First-principles data

formula	case	theory	remark	energy of the molecule beside the bond before it reacts (relative to the free gas and the empty glass) [eV]
organosilicate glass (SiCOH) with CH3/Si = 1 (Si₂₂C₂₂O₃₃H₆₆ model)	reaction Si-CH3 + NH3 → Si-NH2 + CH4 of one molecule with one Si-CH3 bond, at one 1.84 Å Si–C linkage selected for a low-energy saddle point, target Si bonded to 3 O and 1 C, leaving C to 3 H and 1 Si, with Si–C–X angles of 110°, 111° and 113°	rev-vdW-DF2 on r²SCAN+rVV10 geometries	not checked against measurements; the glass is a bond-switching model	-0.07
hydrogenated a-SiCN containing 39 atom % H (Si₃₆N₂₂C₂₈H₅₄ supercell)	reaction Si-CH3 + HCl → Si-Cl + CH4 of one molecule with one Si-CH3 bond, attack at Si in 4-fold C coordination, breaking a typical 1.87 Å bond to C, which has 3 H and 1 Si nearest neighbors and bond angles of 111°, 111° and 112° with that bond	rev-vdW-DF2 on r²SCAN+rVV10 geometries	not checked against measurements; the glass is a bond-switching model	-0.60